Simulation summary

DFT-PBEsol predicts that the (321) surface of A15 Mo3Ir has a surface energy of 3.2 J/m2.
DFT-r2SCAN gives the (100) surface of Ba2Pd2Sn in Fdd2 a surface energy of 0.7 J/m2.